Computed values

When Cu2Mg6Pt (space group Immm, No. 71) is calculated with r²SCAN, the bare conduction-electron plasma energy E_p is 4.90 eV, the lowest principal unscreened plasma frequency is 4.57 eV, the position of the lowest plasmon resonance is 10.91 eV, the −ε′/ε″ (633 nm) is 1.5, the α_s (opaque sample) is 21 % and the luminous transmittance of a 10 nm thick film is 28 %.

When Ga3RhZr3 (space group Cmcm, No. 63) is calculated with r²SCAN, the bare conduction-electron plasma energy E_p is 3.48 eV, the lowest principal unscreened plasma frequency is 2.70 eV, the position of the lowest plasmon resonance is 16.42 eV, the −ε′/ε″ (633 nm) is 0.19, the α_s (opaque sample) is 43 % and the luminous transmittance of a 10 nm thick film is 32 %.

When CoNi2Sn4 (space group C2/m, No. 12) is calculated with r²SCAN, the bare conduction-electron plasma energy E_p is 4.68 eV, the lowest principal unscreened plasma frequency is 3.20 eV, the position of the lowest plasmon resonance is 15.38 eV, the α_s (opaque sample) is 43 %, the luminous transmittance of a 10 nm thick film is 24 % and the width of the hyperbolic region is 0.00 eV.

When Ba2MnO6Sc (space group Fm-3m, No. 225) is calculated with r2SCAN+U, the bare conduction-electron plasma energy E_p is 2.01 eV, the position of the lowest plasmon resonance is 1.05 eV, the width of the transparent window on the high-energy side of the plasmon is 1.80 eV, the α_s (opaque sample) is 80 %, the luminous transmittance of a 10 nm thick film is 91 % and the avg. Im ε_inter for λ from 800 to 2500 nm is 0.80.

We ran r²SCAN on BaAg5Al2 (space group Immm) and found that its bare conduction-electron plasma energy E_p is 5.10 eV, its lowest principal unscreened plasma frequency is 3.68 eV, its position of the lowest plasmon resonance is 8.06 eV, its −ε′/ε″ (633 nm) is 1.5, its α_s (opaque sample) is 25 % and its luminous transmittance of a 10 nm thick film is 40 %.

When CaMgP2Pt2 (space group Pmc2_1, No. 26) is calculated with r²SCAN, the bare conduction-electron plasma energy E_p is 1.88 eV, the lowest principal unscreened plasma frequency is 1.36 eV, the position of the lowest plasmon resonance is 14.90 eV, the interband absorption onset energy is 0.38 eV, the α_s (opaque sample) is 59 % and the luminous transmittance of a 10 nm thick film is 25 %.

We ran r²SCAN on Cr3SiW2 (space group R-3m, No. 166) and found that its bare conduction-electron plasma energy E_p is 3.50 eV, its lowest principal unscreened plasma frequency is 3.11 eV, its α_s (opaque sample) is 39 %, its luminous transmittance of a 10 nm thick film is 17 %, its width of the hyperbolic region is 0.00 eV and its avg. Im ε_inter for λ from 800 to 2500 nm is 46.

When AgGeNiSr (space group P4/nmm, No. 129) is calculated with r²SCAN, the bare conduction-electron plasma energy E_p is 4.58 eV, the lowest principal unscreened plasma frequency is 3.20 eV, the position of the lowest plasmon resonance is 11.27 eV, the −ε′/ε″ (633 nm) is 0.61, the α_s (opaque sample) is 39 % and the luminous transmittance of a 10 nm thick film is 46 %.

When ScMgAg2 (space group Fm-3m) is calculated with r²SCAN, the bare conduction-electron plasma energy E_p is 5.51 eV, the position of the lowest plasmon resonance is 10.99 eV, the −ε′/ε″ (633 nm) is 0.41, the α_s (opaque sample) is 33 %, the luminous transmittance of a 10 nm thick film is 44 % and the avg. Im ε_inter for λ from 800 to 2500 nm is 28.

When CuGa2Mg8 (space group C2/m, No. 12) is calculated with r²SCAN, the bare conduction-electron plasma energy E_p is 5.44 eV, the lowest principal unscreened plasma frequency is 5.23 eV, the position of the lowest plasmon resonance is 12.12 eV, the −ε′/ε″ (633 nm) is 0.73, the α_s (opaque sample) is 24 % and the luminous transmittance of a 10 nm thick film is 13 %.

We ran r²SCAN on MnTi2V3 (space group R-3m, No. 166) and found that its bare conduction-electron plasma energy E_p is 3.54 eV, its lowest principal unscreened plasma frequency is 3.22 eV, its position of the lowest plasmon resonance is 10.30 eV, its −ε′/ε″ (633 nm) is 0.02, its α_s (opaque sample) is 37 % and its luminous transmittance of a 10 nm thick film is 13 %.

When Cu4Si2Sr3 (space group C2/m, No. 12) is calculated with r²SCAN, the bare conduction-electron plasma energy E_p is 3.04 eV, the lowest principal unscreened plasma frequency is 1.93 eV, the position of the lowest plasmon resonance is 11.94 eV, the −ε′/ε″ (633 nm) is 0.31, the α_s (opaque sample) is 44 % and the luminous transmittance of a 10 nm thick film is 33 %.

When Au4Cu5Zn2 (space group P2/m, No. 10) is calculated with r²SCAN, the bare conduction-electron plasma energy E_p is 6.62 eV, the lowest principal unscreened plasma frequency is 6.36 eV, the −ε′/ε″ (633 nm) is 1.5, the α_s (opaque sample) is 24 %, the luminous transmittance of a 10 nm thick film is 39 % and the width of the hyperbolic region is 0.00 eV.

We ran r²SCAN on Sc2CoIn (space group P4/mmm) and found that its bare conduction-electron plasma energy E_p is 4.03 eV, its lowest principal unscreened plasma frequency is 3.08 eV, its position of the lowest plasmon resonance is 13.12 eV, its α_s (opaque sample) is 50 %, its luminous transmittance of a 10 nm thick film is 27 % and its width of the hyperbolic region is 0.00 eV.

We ran r²SCAN on CuIrMgZn (space group F-43m, No. 216) and found that its bare conduction-electron plasma energy E_p is 6.69 eV, its position of the lowest plasmon resonance is 14.19 eV, its −ε′/ε″ (633 nm) is 0.68, its α_s (opaque sample) is 30 %, its luminous transmittance of a 10 nm thick film is 32 % and its avg. Im ε_inter for λ from 800 to 2500 nm is 30.

When AgBa2Ga (space group R3m, No. 160) is calculated with r2SCAN+rVV10, the bare conduction-electron plasma energy E_p is 2.34 eV, the lowest principal unscreened plasma frequency is 2.04 eV, the position of the lowest plasmon resonance is 7.50 eV, the −ε′/ε″ (633 nm) is 0.81, the α_s (opaque sample) is 42 % and the luminous transmittance of a 10 nm thick film is 51 %.

We ran r²SCAN on Ir5Ru3 (space group I-4m2, No. 119) and found that its bare conduction-electron plasma energy E_p is 9.01 eV, its lowest principal unscreened plasma frequency is 8.44 eV, its −ε′/ε″ (633 nm) is 0.58, its α_s (opaque sample) is 21 %, its luminous transmittance of a 10 nm thick film is 8 % and its width of the hyperbolic region is 0.00 eV.

We ran r²SCAN on TiNb2Pd (space group F-43m) and found that its bare conduction-electron plasma energy E_p is 3.47 eV, its position of the lowest plasmon resonance is 10.21 eV, its −ε′/ε″ (633 nm) is 0.29, its α_s (opaque sample) is 29 %, its luminous transmittance of a 10 nm thick film is 10 % and its avg. Im ε_inter for λ from 800 to 2500 nm is 78.

When Rh2Sr3 (space group Cmmm, No. 65) is calculated with r²SCAN, the bare conduction-electron plasma energy E_p is 2.63 eV, the lowest principal unscreened plasma frequency is 2.37 eV, the position of the lowest plasmon resonance is 6.50 eV, the α_s (opaque sample) is 51 %, the luminous transmittance of a 10 nm thick film is 33 % and the width of the hyperbolic region is 0.00 eV.

We ran r²SCAN on Mg3Ru2PtSn3 (space group P-62m) and found that its bare conduction-electron plasma energy E_p is 3.62 eV, its lowest principal unscreened plasma frequency is 3.27 eV, its position of the lowest plasmon resonance is 16.45 eV, its α_s (opaque sample) is 47 %, its luminous transmittance of a 10 nm thick film is 33 % and its width of the hyperbolic region is 0.00 eV.

We ran r²SCAN on Sc2IrSi (space group P21/m) and found that its bare conduction-electron plasma energy E_p is 3.22 eV, its lowest principal unscreened plasma frequency is 2.04 eV, its position of the lowest plasmon resonance is 15.43 eV, its α_s (opaque sample) is 48 %, its luminous transmittance of a 10 nm thick film is 29 % and its width of the hyperbolic region is 0.00 eV.

We ran r²SCAN on Ti2PdCuGa2 (space group P-6m2) and found that its bare conduction-electron plasma energy E_p is 3.70 eV, its lowest principal unscreened plasma frequency is 2.82 eV, its position of the lowest plasmon resonance is 15.00 eV, its −ε′/ε″ (633 nm) is 0.06, its α_s (opaque sample) is 46 % and its luminous transmittance of a 10 nm thick film is 26 %.

We ran r²SCAN on VFeB3 (space group Cmcm) and found that its bare conduction-electron plasma energy E_p is 3.29 eV, its lowest principal unscreened plasma frequency is 2.21 eV, its α_s (opaque sample) is 44 %, its luminous transmittance of a 10 nm thick film is 21 %, its width of the hyperbolic region is 0.00 eV and its avg. Im ε_inter for λ from 800 to 2500 nm is 34.

When AgCuZn2 (space group I-4m2, No. 119) is calculated with r²SCAN, the bare conduction-electron plasma energy E_p is 8.74 eV, the lowest principal unscreened plasma frequency is 7.20 eV, the position of the lowest plasmon resonance is 10.06 eV, the −ε′/ε″ (633 nm) is 1.2, the α_s (opaque sample) is 20 % and the luminous transmittance of a 10 nm thick film is 29 %.

When AlSi4Sr2Zn3 (space group P-4m2, No. 115) is calculated with r²SCAN, the bare conduction-electron plasma energy E_p is 4.82 eV, the lowest principal unscreened plasma frequency is 1.11 eV, the position of the lowest plasmon resonance is 13.85 eV, the α_s (opaque sample) is 45 %, the luminous transmittance of a 10 nm thick film is 23 % and the width of the hyperbolic region is 0.58 eV.

When Au4SbSn (space group C2/m, No. 12) is calculated with r²SCAN, the bare conduction-electron plasma energy E_p is 7.82 eV, the lowest principal unscreened plasma frequency is 7.16 eV, the position of the lowest plasmon resonance is 10.22 eV, the −ε′/ε″ (633 nm) is 1.2, the α_s (opaque sample) is 19 % and the luminous transmittance of a 10 nm thick film is 20 %.

When Y2NiZn2 (space group C2/m) is calculated with r²SCAN, the bare conduction-electron plasma energy E_p is 3.49 eV, the lowest principal unscreened plasma frequency is 2.63 eV, the position of the lowest plasmon resonance is 13.26 eV, the −ε′/ε″ (633 nm) is 0.51, the α_s (opaque sample) is 37 % and the luminous transmittance of a 10 nm thick film is 33 %.

We ran r²SCAN on Ge2MoNi9 (space group P4/mmm, No. 123) and found that its bare conduction-electron plasma energy E_p is 2.58 eV, its lowest principal unscreened plasma frequency is 1.79 eV, its position of the lowest plasmon resonance is 17.70 eV, its −ε′/ε″ (633 nm) is 0.27, its α_s (opaque sample) is 35 % and its luminous transmittance of a 10 nm thick film is 15 %.

We ran r²SCAN on Ti2Ru3Ge (space group Cmmm) and found that its bare conduction-electron plasma energy E_p is 1.88 eV, its lowest principal unscreened plasma frequency is 1.37 eV, its position of the lowest plasmon resonance is 12.35 eV, its α_s (opaque sample) is 45 %, its luminous transmittance of a 10 nm thick film is 12 % and its width of the hyperbolic region is 0.00 eV.

When CoPd4Au (space group Pmmm) is calculated with r²SCAN, the bare conduction-electron plasma energy E_p is 5.49 eV, the lowest principal unscreened plasma frequency is 4.82 eV, the −ε′/ε″ (633 nm) is 0.65, the α_s (opaque sample) is 31 %, the luminous transmittance of a 10 nm thick film is 23 % and the width of the hyperbolic region is 0.00 eV.

We ran r2SCAN+rVV10 on BiInY (space group I4/mmm, No. 139) and found that its bare conduction-electron plasma energy E_p is 3.83 eV, its position of the lowest plasmon resonance is 13.47 eV, its −ε′/ε″ (633 nm) is 0.28, its α_s (opaque sample) is 42 %, its luminous transmittance of a 10 nm thick film is 24 % and its width of the hyperbolic region is 0.00 eV.

When CuGe2MnY (space group I-4m2, No. 119) is calculated with r²SCAN, the bare conduction-electron plasma energy E_p is 3.79 eV, the lowest principal unscreened plasma frequency is 3.65 eV, the position of the lowest plasmon resonance is 15.91 eV, the α_s (opaque sample) is 49 %, the luminous transmittance of a 10 nm thick film is 29 % and the width of the hyperbolic region is 0.00 eV.